Simulation summary

crystal & space group & system & method & result \\
\hline
tetragonal ordered CoGa$_{0.5}$Al$_{0.5}$ & P4/mmm & uniaxial strain ε = +2% along [110] & r²SCAN & near-Fermi-level density of states (DOS, window half-width ≈ 0.2 eV) 0.472 states/eV per atom; ⟨v$_{F}$⟩ 2.413 10⁵ m/s \\
orthorhombic Nb$_{4}$ZrN$_{5}$ & Immm & - & r²SCAN+rVV10 & near-Fermi-level density of states (DOS, window half-width ≈ 0.2 eV) 0.353 states/eV per atom \\
tetragonal MoP & I4$_{1}$md & - & RPBE & near-Fermi-level density of states (DOS, window half-width ≈ 0.2 eV) 0.594 states/eV per atom; ⟨v$_{F}$⟩ 3.974 10⁵ m/s \\
SiGe & I-4m2 & - & GGA-PBE & near-Fermi-level density of states (DOS, window half-width ≈ 0.2 eV) 0.377 states/eV per atom; ⟨v$_{F}$⟩ 13.24 10⁵ m/s \\
orthorhombic AuCuSn$_{2}$ & Pnnm & - & LDA & near-Fermi-level density of states (DOS, window half-width ≈ 0.2 eV) 0.337 states/eV per atom \\
orthorhombic SnC & Imm2 & - & r²SCAN & near-Fermi-level density of states (DOS, window half-width ≈ 0.2 eV) 0.261 states/eV per atom \\
orthorhombic BaGdSi$_{4}$ & Immm & +2% isotropic strain within the (010) plane & GGA-PBEsol & near-Fermi-level density of states (DOS, window half-width ≈ 0.2 eV) 0.539 states/eV per atom; degree of spin polarisation around E$_{F}$ -21.04 %; maximum site-projected spin moment 6.736 μ_B; energy difference ΔE with respect to the unstrained lattice 7.012 meV atom⁻¹; average of the two in-plane principal stresses (tension taken as positive) 2.445 GPa \\
ordered Hf$_{0.5}$Ti$_{0.5}$Te$_{2}$ & - & 2D form & optB88-vdW & near-Fermi-level density of states (DOS, window half-width ≈ 0.2 eV) 0.372 states/eV per atom \\